Calculated properties

thermal atomic layer deposition of W on W(110) using W((CH3)3CN)2(N(CH3)2)2 followed by H2O2, doses: 10 Pa for 2 s then 100 Pa for 10 s, with 5 s purges by a mean-field microkinetic model on RPBE//rev-vdW-DF2 (worse than guessing on published processes) (remark: this model missed its lab check; the model has no sink for the precursor's carbon, so any that stays limits growth; saturation is unsure, as dense layers rebuild the surface; no growth of W, with solid WO3 favoured; that may be false, as this functional puts deposition too far uphill) => net areal density of W atoms added per cycle at 100 °C 0.00 atoms/nm², net areal density of W atoms added per cycle at 200 °C 0.00 atoms/nm²